DFT results

Ga2CoMn [P4/mmm, tetragonal]; r²SCAN + spin-orbit coupling; magnetocrystalline anisotropy coefficient: -0.63 MJ/m³; MCA energy: -0.10 meV per magnetic atom
Fe8MgLa3 [R3m, rhombohedral]; r²SCAN + spin-orbit coupling; magnetocrystalline anisotropy coefficient: 0.070 MJ/m³; MCA energy: 0.011 meV per magnetic atom; μ₀H_a: 0.18 T; magnetic hardness parameter: 0.30; theoretical maximum energy product: 115 kJ/m³